Simulation summary

YScMg₂Au₄ in R-3m, No. 166; DFT-r2SCAN; unscreened Drude ħω_p: 5.77 eV; lowest principal unscreened plasma frequency: 5.46 eV; lowest bulk plasmon energy: 11.54 eV; LSPR quality factor −ε′/ε″ (λ = 633 nm): 1.3; solar-weighted absorptance of an optically thick sample: 28 %; luminous transmittance of a 10 nm thick film: 48 %
WMoS₄ in P-3m1, No. 164; r2SCAN + SOC; energy separation of the spin-split valence bands: 0.00 meV; valence-band spin-splitting coefficient α: 0.00 eV Å; spin-splitting energy ΔE (CB): 0.00 meV; conduction band spin splitting parameter αc: 0.00 eV Å
RhAl₄Ge in I4₁/amd, No. 141; DFT-r2SCAN; absorption cross section per unit volume of a small sphere in water from 400 to 700 nm: 9.5 μm²/μm³; absorption cross section per unit volume of a small sphere in water from 700 to 1350 nm: 8.2 μm²/μm³
RbScVBr₆ in P-31c, No. 163; r2SCAN+U+rVV10 shifted to the HSE06 gap; n(0): 1.80; high-frequency dielectric constant: 3.22; index of refraction n for 589 nm light: 1.84; Δn(λ → ∞): 0.031; birefringence at 589 nm: 0.042; constringence: 22
AcGaO3 in Pm-3m; DFT-HSE06; computed direct band gap: 5.04 eV; computed fundamental gap including spin–orbit effects: 4.88 eV; computed smallest direct gap including spin–orbit coupling (SOC): 4.88 eV
PdAuSe₄ in P2/m, No. 10; DFT-r2SCAN; average Pd Bader charge: 0.28 e; average Au Bader charge: 0.14 e; average Se Bader charge: -0.10 e
Au₅In₄ in C2/m, No. 12; DFT-r2SCAN; density of electronic states at εF: 0.27 per eV per atom
Sr2ZnAl in P21/m; DFT-r2SCAN; Zn 3d PDOS per atom integrated over occupied states: 10; occupied Zn 3d band centre relative to EF: -7.33 eV; Al 3p PDOS per atom integrated over occupied states: 3.6; occupied Al 3p band centre relative to EF: -1.40 eV
FeCoAs₄ in P2/m, No. 10; DFT-r2SCAN; C44: 79.2 GPa; C55: 149 GPa; C66: 137 GPa; C15: 2.9 GPa; C25: 3.8 GPa; C35: 2.2 GPa
Ba₂InZrS₅ in Cmc2₁, No. 36; r2SCAN+rVV10; density of electronic states at εF: 0.16 per eV per atom
Ca₂Ir₂Ga₃Al in Cm, No. 8; DFT-r2SCAN; L* value: 78; CIELAB red-green coordinate a*: 3; CIELAB b*: 9; C* value in CIELAB color space: 10
Ba₂NiCuN in P4/mmm, No. 123; DFT-r2SCAN; maximum ρλ over the transport axes: 29.7 ×10⁻¹⁶ Ω m²